Q: What does HISS+SOC give for a (001)-oriented surface of barium molybdate (BaMoO<sub>4</sub>) in P2<sub>1</sub>/m, monoclinic (14.9 Å thick film)?
A: The ionization potential is 7.3 eV.

Task: estimate the r²SCAN+D3(BJ) result for Ba substituting for Fr (next to 3 Cl and 3 H) in Fr3HCl2 in P-3m1 (1 in 12) (remark: doubtful: the cell, or its vacuum, may be too small for this result).
Answer: substitution energy 0.1 eV

Q: What does SevenNet-0 (machine-learned potential) give for Ag<sub>2</sub>HgGeSe<sub>4</sub> in I-42m, tetragonal?
A: The bulk modulus is 45 GPa.

Task: estimate the GGA-PBEsol result for a germanium substitutional on carbon (site 1 of 6) in Nb<sub>2</sub>WSi<sub>3</sub>C<sub>6</sub> in P3m1, trigonal (site fraction 1/24).
Answer: density of states within about 0.4 eV of the Fermi level 0.286 states/eV per atom

Task: estimate the HSE result for Nb<sub>6</sub>Ni<sub>7</sub>(10-11) surface in R-3m, rhombohedral (12.4 Å thick film).
Answer: work function 4.1 eV

Task: estimate the r²SCAN result for PbMn<sub>2</sub>Cl<sub>6</sub>(11-20) surface in P-31m, trigonal (6.4 Å thick film).
Answer: calculated band gap 3.1 eV

Q: What does GGA-PBEsol give for Hg6TeS5 in P1?
A: The electron effective mass is 0.72 m_e.

Task: estimate the GGA-PBEsol result for In<sub>3</sub>Te(001) surface in Pnma, orthorhombic (16.1 Å thick film).
Answer: surface energy 0.3 J/m2

Task: estimate the GGA-PBEsol result for a neutral copper-on-gold antisite in ZrAuCu<sub>4</sub> in F-43m, cubic (24-atom simulation cell).
Answer: density of states within about 0.4 eV of the Fermi level 0.453 states/eV per atom

Q: What does SevenNet-l3i5 (machine-learned potential) give for Ti<sub>4</sub>CrN<sub>4</sub> in I4/m, tetragonal?
A: The volume is 10 Å³/atom.

Q: What does r²SCAN+SOC give for CaPtCuGa<sub>2</sub>(100) surface in P4/nmm, tetragonal (8.5 Å thick film) (remark: doubtful: it includes the strain energy of another functional's geometry)?
A: The surface energy is 1.1 J/m2.

Task: estimate the r²SCAN+rVV10 result for V<sub>2</sub>Ti<sub>2</sub>O<sub>7</sub> in P-1, triclinic (remark: doubtful: it includes the strain energy of another functional's geometry).
Answer: formation energy -3.0 eV/atom

Q: What does PBEsol+D3 give for the (100) surface of CsCdInP2 in C2/m (20.5 Å film)?
A: The ionization potential is 3.6 eV.

Task: estimate the r²SCAN result for YZr2Ga9 in P4/mmm.
Answer: lattice constant a 4.144 Å and lattice constant c 12.38 Å

Task: estimate the GGA-PBEsol result for Au<sub>8</sub>Ge(110) surface in I4/mmm, tetragonal (6.2 Å thick film).
Answer: surface energy 1.1 J/m2

Task: estimate the r²SCAN result for the (010) surface of MgZn3SeTe3 in Cm (6.4 Å film).
Answer: surface energy 0.3 J/m2